a-InGaZnO4, Ga atom (bonded to 4 O; 2.52 Å from the defect) at interstitial H (charge -1; as a hydroxyl; nearest metals Ga at 2.3 Å, Ga at 2.5 Å, Zn at 2.8 Å, In at 2.9 Å and In at 3.0 Å)
functional: LAK on r2SCAN geometries
remark: such values missed their lab check; a learned potential made the glass; it may ionize in a larger cell; metals trap two of the electrons, and in HSE06 such forms are almost never as stable as charge +1; includes a lasting rearrangement of the glass
NQCC C_Q for Ga-71: 14.3 MHz

phosphosilicate glass with one P to eight Si (modelled as Si32P4O74), reaction Si-O + HF → Si-F + H-O of one molecule with one Si-O bond, mean over 3 typical bonds
functional: PBE0-D3(BJ) on r2SCAN+rVV10 geometries
remark: barely checked against measurements; the glass is a bond-switching model; probably about 0.2 eV too low, to judge by coupled cluster on molecules; at some sites a higher saddle may lie on the way
barrier height ΔE‡ relative to the infinitely separated molecule and glass: 1.33 eV
activation barrier ΔE‡ referenced to the molecule's most stable precursor state at the bond: 1.74 eV